DFT results

crystal  space group  theory  result
(111) tetragonal Sn2Ti6O surface  I4/mmm, no. 139  r²SCAN  surface energy 1.42 J/m²
cubic IrSrP  P2_13, no. 198  Eliashberg theory (on r²SCAN's linear response, with PBEsol's spin-orbit correction)  Sommerfeld coefficient γ in r2SCAN, with any correction for spin-orbit coupling 1.91 mJ/(mol K²); superconducting temperature by anisotropic Eliashberg theory in r2SCAN, with any correction for spin-orbit coupling 0.0 K; electron-phonon coupling λ 0.26; superconducting temperature by isotropic Eliashberg theory 0.0 K; product of λ and the phonons' mean square energy in r2SCAN, with any correction for spin-orbit coupling 170 meV²; logarithmic mean energy of the phonons that couple in r2SCAN, with any correction for spin-orbit coupling 17.5 meV
orthorhombic Sc2GeO5  Amm2, no. 38  r²SCAN  static dielectric constant 21.1
(211) cubic InTi3C4 surface  Pm-3m, no. 221  r²SCAN  surface energy 0.88 J/m²